DFT results

Calculations on Ni on Si's site in TiSi2 (Cmcm) (the 4c Si site whose nearest neighbor is Si at 2.38 Å) with GGA-PBEsol (remark: not checked against measurements) yield a formation energy relative to that of Ni's most stable site (extreme Ti-rich limit, where a native defect costs no energy) of 0.59 eV, a formation energy relative to that of Ni's most stable site (extreme Si-rich limit, where a native defect costs no energy) of 0.96 eV and a formation energy relative to that of Ni's most stable site (chemical potentials midway between their two extremes) of 0.59 eV.

With GGA-PBEsol, we obtain for substitutional nickel on the tantalum site (NiTa) in tantalum silicide (TaSi2) (P6222) (remark: not checked against measurements) a formation energy relative to that of Ni's most stable site (extreme Ta-rich limit, where a native defect costs no energy) of 3.76 eV, a formation energy relative to that of Ni's most stable site (extreme Si-rich limit, where a native defect costs no energy) of 0.00 eV and a formation energy relative to that of Ni's most stable site (chemical potentials midway between their two extremes) of 0.65 eV.

With r2SCAN meta-GGA, we obtain for substitutional nickel on the aluminum site (NiAl) in CuAl intermetallic (C2/m) (the 4i Al position whose shortest interatomic distance is 2.43 Å, to Cu, lattice parameter β = 125°) (remark: not checked against measurements) a formation energy relative to that of Ni's most stable site (extreme Cu-rich limit, where a native defect costs no energy) of 1.23 eV, a formation energy relative to that of Ni's most stable site (extreme Al-rich limit, where a native defect costs no energy) of 2.13 eV and a formation energy relative to that of Ni's most stable site (chemical potentials midway between their two extremes) of 1.68 eV.